1. Cd3Mg2Se3Te2 (R3m), biaxially strained by -3% in the (10-10) plane: PBEsol (remark: doubtful: the gap is so narrow that the bands may be inverted) directionally averaged hole effective mass (harmonic mean) 0.202 m_0
2. SiNH6F (R3m), at 2 GPa: HSE06+BSE median optical excitation energy 8.720 eV
3. Ni7Mo (Fm-3m): MS-PBEl calculated band gap 0.00 eV
4. Sn3Br8 (P21/c): rVV10 incompressibility 20 GPa
5. Sr8RuPtO12 (R-3): PBEsol largest local spin magnetic moment μ_spin 1.354 μB
6. Mn6BGe2 (P-62m), uniaxially strained by +1.5% along [11-20]: PBEsol density of states within about 0.2 eV of the Fermi energy 0.736 states/eV per atom, spin polarisation near the Fermi level 65.29 %, largest local spin magnetic moment μ_spin 2.402 μB, ΔE vs. the undeformed cell 1.492 meV atom⁻¹, σ_uniaxial (tensile > 0) 3.129 GPa
7. C7H9NO2S (P1), at 2 GPa: r²SCAN+D3(BJ) maximum distance from N to its first-shell neighbors 1.020 angstrom, ΔV/V_0 -9.887 %
8. C14H10N2 (P21/c), at 2 GPa: PBEsol+D3 calculated minimum direct band gap 2.253 eV